First-principles data

Mg$_8$Rh$_2$Ga in C2/m, monoclinic was studied in DFT-r2SCAN, where its absorptive part of the interband relative permittivity at 3 eV equals 12 and its absorptive part of the interband relative permittivity at 5 eV equals 3.9. Zr$_3$Rh$_2$ in P4/mmm, tetragonal was studied in DFT-r2SCAN, where its absorptive part of the interband relative permittivity at 0.5 eV equals 91, its absorptive part of the interband relative permittivity at 0.75 eV equals 68, its absorptive part of the interband relative permittivity at 1 eV equals 42, its absorptive part of the interband relative permittivity at 1.25 eV equals 33, its absorptive part of the interband relative permittivity at 1.5 eV equals 25 and its absorptive part of the interband relative permittivity at 2 eV equals 15. Within DFT-r2SCAN, Hf$_3$ZrAl$_8$ in R3m, rhombohedral is found to have an absorptive part of the interband relative permittivity at 0.5 eV of 69, an absorptive part of the interband relative permittivity at 0.75 eV of 46, an absorptive part of the interband relative permittivity at 1 eV of 32, an absorptive part of the interband relative permittivity at 1.25 eV of 30, an absorptive part of the interband relative permittivity at 1.5 eV of 32 and an absorptive part of the interband relative permittivity at 2 eV of 31. Mg$_2$Ag$_5$Sn in I4/mmm, tetragonal was studied in DFT-r2SCAN, where its absorptive part of the interband relative permittivity at 0.5 eV equals 114, its absorptive part of the interband relative permittivity at 0.75 eV equals 75, its absorptive part of the interband relative permittivity at 1 eV equals 52, its absorptive part of the interband relative permittivity at 1.25 eV equals 26, its absorptive part of the interband relative permittivity at 1.5 eV equals 19 and its absorptive part of the interband relative permittivity at 2 eV equals 11. Within DFT-r2SCAN, CaIrAuGa$_2$ in P4/nmm, tetragonal is found to have an absorptive part of the interband relative permittivity at 0.5 eV of 79, an absorptive part of the interband relative permittivity at 0.75 eV of 78, an absorptive part of the interband relative permittivity at 1 eV of 41, an absorptive part of the interband relative permittivity at 1.25 eV of 32, an absorptive part of the interband relative permittivity at 1.5 eV of 19 and an absorptive part of the interband relative permittivity at 2 eV of 16. YAuSi$_3$ in P2/m, monoclinic was studied in DFT-r2SCAN, where its absorptive part of the interband relative permittivity at 0.5 eV equals 48, its absorptive part of the interband relative permittivity at 0.75 eV equals 32, its absorptive part of the interband relative permittivity at 1 eV equals 27, its absorptive part of the interband relative permittivity at 1.25 eV equals 24, its absorptive part of the interband relative permittivity at 1.5 eV equals 22 and its absorptive part of the interband relative permittivity at 2 eV equals 22. La5Co2Zn2 in Cmce was studied in DFT-r2SCAN, where its absorptive part of the interband relative permittivity at 0.5 eV equals 86, its absorptive part of the interband relative permittivity at 0.75 eV equals 63, its absorptive part of the interband relative permittivity at 1 eV equals 49, its absorptive part of the interband relative permittivity at 1.25 eV equals 38, its absorptive part of the interband relative permittivity at 1.5 eV equals 31 and its absorptive part of the interband relative permittivity at 2 eV equals 23. Within DFT-r2SCAN, CaNi$_2$As$_2$ in I4/mmm, tetragonal is found to have an absorptive part of the interband relative permittivity at 0.5 eV of 34, an absorptive part of the interband relative permittivity at 0.75 eV of 18, an absorptive part of the interband relative permittivity at 1 eV of 11, an absorptive part of the interband relative permittivity at 1.25 eV of 17, an absorptive part of the interband relative permittivity at 1.5 eV of 16 and an absorptive part of the interband relative permittivity at 2 eV of 15. Zr$_5$Sn$_2$Si$_2$ in Cmce, orthorhombic was studied in DFT-r2SCAN, where its absorptive part of the interband relative permittivity at 0.5 eV equals 48, its absorptive part of the interband relative permittivity at 0.75 eV equals 32, its absorptive part of the interband relative permittivity at 1 eV equals 27, its absorptive part of the interband relative permittivity at 1.25 eV equals 29, its absorptive part of the interband relative permittivity at 1.5 eV equals 22 and its absorptive part of the interband relative permittivity at 2 eV equals 15. Zr$_2$TaCu$_6$ in P6/mmm, hexagonal was studied in DFT-r2SCAN, where its absorptive part of the interband relative permittivity at 0.5 eV equals 41, its absorptive part of the interband relative permittivity at 0.75 eV equals 31, its absorptive part of the interband relative permittivity at 1 eV equals 26, its absorptive part of the interband relative permittivity at 1.25 eV equals 26, its absorptive part of the interband relative permittivity at 1.5 eV equals 40 and its absorptive part of the interband relative permittivity at 2 eV equals 40. Within DFT-r2SCAN, Ti$_8$C$_4$N in R-3m, rhombohedral is found to have an absorptive part of the interband relative permittivity at 0.5 eV of 76, an absorptive part of the interband relative permittivity at 0.75 eV of 43, an absorptive part of the interband relative permittivity at 1 eV of 25, an absorptive part of the interband relative permittivity at 1.25 eV of 21, an absorptive part of the interband relative permittivity at 1.5 eV of 22 and an absorptive part of the interband relative permittivity at 2 eV of 14. Within DFT-r2SCAN, La$_2$RhAuCd$_4$ in Amm2, orthorhombic is found to have an absorptive part of the interband relative permittivity at 3 eV of 12 and an absorptive part of the interband relative permittivity at 5 eV of 5.6. Within DFT-r2SCAN, HfTa$_4$Nb$_3$ in P4/mmm, tetragonal is found to have an absorptive part of the interband relative permittivity at 0.5 eV of 72, an absorptive part of the interband relative permittivity at 0.75 eV of 38, an absorptive part of the interband relative permittivity at 1 eV of 21, an absorptive part of the interband relative permittivity at 1.25 eV of 16, an absorptive part of the interband relative permittivity at 1.5 eV of 13 and an absorptive part of the interband relative permittivity at 2 eV of 8.3. Within DFT-r2SCAN, VPtB in Cmcm is found to have an absorptive part of the interband relative permittivity at 3 eV of 17 and an absorptive part of the interband relative permittivity at 5 eV of 10. Ba$_2$PtGa in R3m, rhombohedral was studied in r2SCAN+rVV10, where its absorptive part of the interband relative permittivity at 3 eV equals 3.6 and its absorptive part of the interband relative permittivity at 5 eV equals 3.9. Within DFT-r2SCAN, Sc$_4$PtAu$_3$ in Pmmm, orthorhombic is found to have an absorptive part of the interband relative permittivity at 3 eV of 5.7 and an absorptive part of the interband relative permittivity at 5 eV of 9.5. Within DFT-r2SCAN, CaZrZn$_2$ in P4/mmm, tetragonal is found to have an absorptive part of the interband relative permittivity at 3 eV of 11 and an absorptive part of the interband relative permittivity at 5 eV of 5.3. RhZnAl$_4$ in I4$_1$/amd, tetragonal was studied in DFT-r2SCAN, where its absorptive part of the interband relative permittivity at 0.5 eV equals 101, its absorptive part of the interband relative permittivity at 0.75 eV equals 41, its absorptive part of the interband relative permittivity at 1 eV equals 25, its absorptive part of the interband relative permittivity at 1.25 eV equals 15, its absorptive part of the interband relative permittivity at 1.5 eV equals 8.1 and its absorptive part of the interband relative permittivity at 2 eV equals 6.3. Within DFT-r2SCAN, Y$_2$Au$_4$Zn in C2/m, monoclinic is found to have an absorptive part of the interband relative permittivity at 0.5 eV of 59, an absorptive part of the interband relative permittivity at 0.75 eV of 28, an absorptive part of the interband relative permittivity at 1 eV of 26, an absorptive part of the interband relative permittivity at 1.25 eV of 24, an absorptive part of the interband relative permittivity at 1.5 eV of 20 and an absorptive part of the interband relative permittivity at 2 eV of 20. Within DFT-r2SCAN, Y6RuS4 in Cmcm is found to have an absorptive part of the interband relative permittivity at 0.5 eV of 67, an absorptive part of the interband relative permittivity at 0.75 eV of 51, an absorptive part of the interband relative permittivity at 1 eV of 36, an absorptive part of the interband relative permittivity at 1.25 eV of 21, an absorptive part of the interband relative permittivity at 1.5 eV of 12 and an absorptive part of the interband relative permittivity at 2 eV of 8.9. ZrSiS in P4/nmm, tetragonal was studied in DFT-r2SCAN, where its absorptive part of the interband relative permittivity at 0.5 eV equals 38, its absorptive part of the interband relative permittivity at 0.75 eV equals 8.5, its absorptive part of the interband relative permittivity at 1 eV equals 6.4, its absorptive part of the interband relative permittivity at 1.25 eV equals 8.1, its absorptive part of the interband relative permittivity at 1.5 eV equals 14 and its absorptive part of the interband relative permittivity at 2 eV equals 14. Within DFT-r2SCAN, Mg$_6$InGa$_2$ in Immm, orthorhombic is found to have an absorptive part of the interband relative permittivity at 0.5 eV of 156, an absorptive part of the interband relative permittivity at 0.75 eV of 81, an absorptive part of the interband relative permittivity at 1 eV of 52, an absorptive part of the interband relative permittivity at 1.25 eV of 42, an absorptive part of the interband relative permittivity at 1.5 eV of 33 and an absorptive part of the interband relative permittivity at 2 eV of 24. Within DFT-r2SCAN, TaVFe$_2$ in P4/mmm, tetragonal is found to have an absorptive part of the interband relative permittivity at 0.5 eV of 59, an absorptive part of the interband relative permittivity at 0.75 eV of 71, an absorptive part of the interband relative permittivity at 1 eV of 46, an absorptive part of the interband relative permittivity at 1.25 eV of 32, an absorptive part of the interband relative permittivity at 1.5 eV of 26 and an absorptive part of the interband relative permittivity at 2 eV of 20. Within DFT-r2SCAN, La$_2$Pd$_6$B in R-3m, rhombohedral is found to have an absorptive part of the interband relative permittivity at 0.5 eV of 28, an absorptive part of the interband relative permittivity at 0.75 eV of 42, an absorptive part of the interband relative permittivity at 1 eV of 32, an absorptive part of the interband relative permittivity at 1.25 eV of 22, an absorptive part of the interband relative permittivity at 1.5 eV of 21 and an absorptive part of the interband relative permittivity at 2 eV of 19.